Formula  Functional  Distance to the nearest Al atom (at the step's foot) [Å]  Magnitude of its Hirshfeld spin moment (at the step's foot) [μB]
isolated Pt adatom at a close-packed step edge of Al(100)  r2SCAN+rVV10  2.40  0.00